Ru (ruthenium) (P6<sub>3</sub>/mmc, No. 194), brittle cleavage along a (0001) sheet of Ti solutes occupying Ru lattice sites, Γ_Ti = 3.95 nm⁻² (1 per 4 primitive 2D cells), cell charge q = 0, cleaved between atomic planes spaced by 2.13 Å
functional: PBEsol on rescaled r2SCAN geometries
remark: not checked against measurements
change in rigid work of separation per Ti atom relative to the pure crystal: -0.26 eV
ideal cleavage strength (rigid separation, estimated at the opening where the r2SCAN stress peaks): 40.0 GPa
relative change in peak traction compared with the pure crystal, estimated at the r2SCAN peak opening: -5.1 %

Ge (germanium) (Fd-3m, No. 227), Lomer dislocation, Burgers vector 1/2⟨110⟩, line along ⟨110⟩, glide plane (001), core structure: 5/7 ring, dipole array with cores 20 Å apart
functional: r²SCAN
remark: not checked against measurements; the cell has little or no gap, so it may not be converged; the crystal between the cell's cores is strongly sheared
dislocation energy per unit length, including core and elastic contributions: 0.974 eV/Å

gas-phase reaction ReO3Me + NH3 → ReO3(NH2) + CH4
functional: PBE0-D3(BJ)
transition-state imaginary wavenumber (magnitude): 1476 cm^-1
breaking N-H bond length in the transition state: 1.284 Å
breaking Re-C bond length in the transition state: 2.448 Å
C-H distance of the forming bond at the TS: 1.390 Å
Re-N distance of the forming bond at the TS: 2.106 Å

mono-Cl-terminated Si(100)-(2×1) (one Cl bonded to each dimer atom), etch step (*Ge)SiCl3 + Cl(g) → *Ge• + SiCl4(g) (Cl• breaking the last Si-Ge back bond, from the Si side; once the site has reacted with 2 Cl2; Ge in place of three of the site's Si neighbours), cell area 1.18 nm²
functional: r2SCAN+rVV10
remark: includes the strain of a crowded layer
Si-Cl separation at the saddle point (bond formed in the reaction): 3.01 Å
Si-Ge separation at the saddle point (bond broken in the reaction): 2.76 Å
lower limit of the imaginary vibrational frequency at the transition state: 269 cm^-1